Simulation summary

According to rev-vdW-DF2 on r2SCAN+rVV10 geometries, one NH3 molecule in porous low-k organosilicate glass (SiCOH) with two methyl groups per three Si atoms (simulated as Si27C18O45H54) (at one cell's lowest site, centred 2.47 Å from the nearest atom of the undisturbed glass, closest contact H to O 2.39 Å) (remark: not checked against measurements; the glass is a bond-switching model) has a binding energy of the dissolved species in the host (free gas as zero, negative if bound) of -0.33 eV.

According to RPBE on r2SCAN geometries, a substitutional Cu impurity at the Al site in AlTi2C (No. 194) (remark: not checked against measurements) has a heat of solution of copper (references: bulk Cu and bulk Al) of 1.33 eV.

According to r2SCAN on r2SCAN+rVV10 geometries, one He atom in amorphous TiO2 (at one cell's lowest site, centred 2.32 Å from the nearest atom of the undisturbed glass, closest contact He to O 2.40 Å) (remark: not checked against measurements; a learned potential made the glass) has a binding energy of the dissolved species in the host (free gas as zero, negative if bound) of 0.22 eV.

According to RPBE on rescaled r2SCAN geometries, one F atom captured by the Al monovacancy in AlRu (No. 221) (F next to 2 Al and 2 Ru, one Ru atom moved from its own site to a site of Al, including the vacancy's formation, F taken from F2 gas, removed Al referred to the pure element) (remark: not checked against measurements) has a heat of solution without zero-point correction of 1.90 eV and a dissolution energy with r2SCAN zero-point correction of 1.91 eV.

At the PBEsol on r2SCAN geometries level, W on Ir's site in IrO2 (P42/mnm) (rich limits set by the pure elements or spontaneous vacancies, ignoring other compounds) (remark: not checked against measurements) shows a solution energy of W under Ir-rich conditions, relative to bulk W of -3.14 eV and a solution energy of W under O-rich conditions, relative to bulk W of -5.79 eV.

According to RPBE on r2SCAN geometries, a substitutional Al impurity at the Ti site in Ti3SiC2 (No. 194) (the lowest of the inequivalent sites) (remark: not checked against measurements) has a heat of solution of aluminum (references: bulk Al and bulk Ti) of 2.21 eV.

At the optB86b-vdW on r2SCAN geometries level, Sn on Ti's site in Ti2N (P42/mnm) (remark: not checked against measurements) shows a heat of solution of tin (references: bulk Sn and bulk Ti) of 3.93 eV.

According to PBEsol on r2SCAN geometries, interstitially incorporated Ag in amorphous Ru80P20 (relaxed from the largest voids, mean over sites) (remark: not checked against measurements; a learned potential made the glass) has an incorporation energy with respect to bulk Ag of 1.58 eV and an E_sol at the saddle point of the easiest hop, referenced to bulk Ag of 3.40 eV.

According to PBEsol on rescaled r2SCAN geometries, a B interstitial defect in AlRh (No. 221) (most stable site, B next to 2 Rh and 4 Al, B taken from α-rhombohedral B) (remark: not checked against measurements) has a heat of solution without zero-point correction of 3.87 eV.

At the PBEsol on r2SCAN geometries level, Si on N's site in Ta2N (P-31m) (the lowest of the inequivalent sites, rich limits set by the pure elements or spontaneous vacancies, ignoring other compounds) (remark: not checked against measurements) shows a solution energy of Si under Ta-rich conditions, relative to bulk Si of 2.12 eV and a solution energy of Si under N-rich conditions, relative to bulk Si of 5.29 eV.

According to PBEsol on rescaled r2SCAN geometries, one B atom captured by the Si monovacancy in RhSi (No. 62) (B next to 6 Rh and 2 Si, including the vacancy's formation, B taken from B2H6 with release of H2, removed Si referred to the pure element) (remark: not checked against measurements) has a heat of solution without zero-point correction of 2.10 eV and a dissolution energy with r2SCAN zero-point correction of 1.72 eV.

According to DFT (r2SCAN), interstitial Zn in a-SiOₓ with stoichiometry parameter x = 1.75 (charge +1, Fermi level at mid-gap, mean over cells' lowest sites) (remark: not checked against measurements; the glass is a bond-switching model) has an incorporation energy with respect to bulk Zn of 2.87 eV and an E_sol (ref. free Zn atom) of 1.40 eV.

At the optB86b-vdW on r2SCAN geometries level, a substitutional Ru impurity at the C site in TiC (No. 225) (rich limits set by the pure elements or spontaneous vacancies, ignoring other compounds) (remark: not checked against measurements) shows a solution energy of Ru under Ti-rich conditions, relative to bulk Ru of 5.12 eV and a solution energy of Ru under C-rich conditions, relative to bulk Ru of 5.98 eV.

According to RPBE on r2SCAN geometries, a substitutional Ir impurity at the Al site in Al2Cu (No. 140) (rich limits set by the pure elements or spontaneous vacancies, ignoring other compounds) (remark: not checked against measurements) has a solution energy of Ir under Cu-rich conditions, relative to bulk Ir of -0.43 eV and a solution energy of Ir under Al-rich conditions, relative to bulk Ir of -0.20 eV.

According to optB86b-vdW on r2SCAN geometries, Co on C's site in V2AlC (P63/mmc) (remark: not checked against measurements) has a Co impurity formation energy, referenced to bulk Co and diamond of 4.35 eV.

According to r2SCAN+rVV10, one triplet O2 molecule in amorphous SiOCN with 11% H (modelled as Si40O40N18C10H14) (at one cell's lowest site, centred 2.92 Å from the nearest atom of the undisturbed glass, closest contact O to H 2.56 Å) (remark: not checked against measurements; the glass is a bond-switching model; the search can miss sites where the gas takes an electron or reacts) has a binding energy of the dissolved species in the host (free gas as zero, negative if bound) of -0.32 eV and a change in zero-point energy on dissolution of 0.02 eV.

According to r2SCAN+rVV10 on rescaled r2SCAN geometries, one O atom captured by the Al monovacancy in AlTi (No. 123) (O next to 1 Al and 4 Ti, one Ti atom moved from its own site to a site of Al, including the vacancy's formation, O taken from H2O with release of H2, removed Al referred to the pure element) (remark: not checked against measurements; run without spin, though r2SCAN would give the crystal moments) has a heat of solution without zero-point correction of 0.37 eV and a dissolution energy with r2SCAN zero-point correction of 0.15 eV.

According to PBE0-D3(BJ) on r2SCAN+rVV10 geometries, one N2 molecule in amorphous SiO2 with one OH group to six Si (modelled as Si36O75H6) (at one cell's lowest site, centred 3.08 Å from the nearest atom of the undisturbed glass, closest contact N to H 2.91 Å) (remark: not checked against measurements; the glass is a bond-switching model) has a binding energy of the dissolved species in the host (free gas as zero, negative if bound) of -0.23 eV.

According to rev-vdW-DF2 on r2SCAN+rVV10 geometries, one NO molecule in amorphous H12Si108 (a-Si:H, 10 at.% H) (at one cell's lowest site, centred 2.33 Å from the nearest atom of the undisturbed glass, closest contact N to H 2.24 Å) (remark: not checked against measurements; a learned potential made the glass; the search can miss sites where the gas takes an electron or reacts; for the intact gas, which may also react with the glass) has a binding energy of the dissolved species in the host (free gas as zero, negative if bound) of -0.21 eV.

At the PBEsol on rescaled r2SCAN geometries level, an O interstitial defect in W (No. 229) (most stable site, O next to 4 W, O taken from O2 gas) (remark: the same calculation in r2SCAN missed its lab check on heats of solution) shows a heat of solution without zero-point correction of 0.66 eV and a dissolution energy with r2SCAN zero-point correction of 0.73 eV.

At the DFT (r2SCAN) level, S trapped at a vacancy of Al in CoAl (Pm-3m) (S next to 8 Co and 6 Al, including the vacancy's formation, S taken from H2S with release of H2, removed Al referred to the pure element) (remark: not checked against measurements; run without spin, though r2SCAN would give the crystal moments) shows a heat of solution without zero-point correction of 3.56 eV and a dissolution energy including zero-point vibrational energy of 3.46 eV.

According to r2SCAN on r2SCAN+rVV10 geometries, one Ar atom in non-crystalline Si2N2O (at one cell's lowest site, centred 2.67 Å from the nearest atom of the undisturbed glass, closest contact Ar to O 2.79 Å) (remark: not checked against measurements; a learned potential made the glass) has a binding energy of the dissolved species in the host (free gas as zero, negative if bound) of 0.41 eV.

According to HSE06 on r2SCAN geometries, interstitially incorporated Cu in amorphous GeSe (charge 0, mean over cells' lowest sites) (remark: not checked against measurements; a learned potential made the glass; charge or spin leaves the guest in some cells) has an E_sol (ref. free Cu atom) of -2.88 eV.

At the PBEsol on r2SCAN geometries level, a substitutional Al dopant in Zr (No. 194) (remark: not checked against measurements) shows an E_sol(Al) vs. bulk Al of -0.87 eV.